DFT results

We ran PBE on Li substituting for Cd in CdHgBr4 (P-4m2) (under +2% of biaxial strain in the (001) plane, 1 in 4) (remark: doubtful) and found that its net spin moment of the cell is 0.000 μB and its largest spin moment on one atom is 0.000 μB.

When a Mg dopant on a Li site in RbLi₂H₃ (P3̄m1, No. 164) (with 12.5% magnesium) is calculated with PBE (remark: doubtful), the net spin moment of the cell is 0.212 μB and the largest spin moment on one atom is 0.010 μB.

We ran PBEsol on a neutral Ge vacancy in GeSi₂O₆ (C2, No. 5) (periodic cell with 36 atoms) and found that its net spin moment of the cell is 4 μB.

We ran PBE on an In dopant on a Sn site in a sheet of SnO₂ (with 8.33% indium) and found that its net spin moment of the cell is 1 μB and its largest spin moment on one atom is 0.082 μB.

We ran LDA on As substituting for S (site 2 of 2) in Cd2SSe (P3m1) (25% As) (remark: doubtful) and found that its net spin moment of the cell is 0.155 μB and its largest spin moment on one atom is 0.095 μB.

We ran r2SCAN on a Pb dopant on an Al site in Sc₂InAlO₆ (R3, No. 146) (sublattice concentration 1/4) and found that its net spin moment of the cell is 1 μB and its largest spin moment on one atom is 0.144 μB.

When Zn substituting for Al in AlCl3 (C2/m) (under -1.5% of biaxial strain in the (001) plane, 12.5% Zn) is calculated with PBE+D3(BJ), the net spin moment of the cell is 1 μB and the largest spin moment on one atom is 0.050 μB.

When S substituting for F in GaF3 (R-3c) (16.7% S) is calculated with PBE, the net spin moment of the cell is 1 μB and the largest spin moment on one atom is 0.949 μB.

We ran PBEsol on a neutral native Li interstitial in NaLiNb₂O₆ (R3, No. 146) (periodic cell with 40 atoms) (remark: doubtful) and found that its net spin moment of the cell is 0.242 μB and its largest spin moment on one atom is 0.024 μB.

When a Mo dopant on a vanadium site in VO (R3̄m, No. 166) (sublattice concentration 1/16) is calculated with PBE, the net spin moment of the cell is 0.901 μB and the largest spin moment on one atom is 1.804 μB.

We ran PBE on Cd substituting for La in CsLaS2 (R-3m) (1 in 7) and found that its net spin moment of the cell is 1 μB and its largest spin moment on one atom is 0.154 μB.

We ran r2SCAN on a Pb dopant on a Sb site in skutterudite IrSb₃ (sublattice concentration 1/24) (remark: doubtful) and found that its net spin moment of the cell is 0.111 μB and its largest spin moment on one atom is 0.015 μB.